First-principles data

| Formula | Space group | Case | Method | Result | experiment |
|---|---|---|---|---|---|
| Al4W3Re2O21 | Pc | - | DFT-r2SCAN | volumetric mass density 5.73 g/cm^3; energy relative to the most stable decomposition products 72 meV per atom; E_coh per atom 6.19 eV per atom; DOS at EF 0.12 per eV per atom | - |
| LuCu6ScIn4O12 | P-31m | temperature: 300, grain: 50 | Boltzmann equation in PET-MAD, on a structure that the potential relaxed and DFT didn't | direction-averaged κL for 50 nm grains at room temperature from the phonon BTE with an MLIP 4.59 W m-1 K-1 | - |
| HfFe4P12 | Im-3 | - | DFT-r2SCAN | ΔEf -0.43 eV per atom | - |
| MgMoO4 | P-1 | - | DFT-r2SCAN | ΔEf -2.47 eV per atom | MgMoO4 (C2/m): formation enthalpy -341.2 kcal/mol, or -2.466 eV/atom (298 K, EMF) |